Calculated properties

Q: What does r²SCAN give for the neutral Vac_Rh defect in L12 VRh3 (Rh-rich limit)?
A: The unrelaxed formation energy is 2.95 eV and the change of net moment is 0.0 μB.

Q: What does r²SCAN+rVV10 give for the neutral V_O defect in Ta2W2O11 (space group R-3m) (Wyckoff position 6c at (0, 0, 0.32), O-rich limit)?
A: The unrelaxed formation energy is 5.57 eV and the change of net moment is 0.0 μB.